Computed values

| compound | space group | case | method | conduction band minimum below the vacuum level [eV] |
|---|---|---|---|---|
| CdAl4As4Se | R3m | (11-20) surface, 4.0 Å film | N12-SX | 3.19 |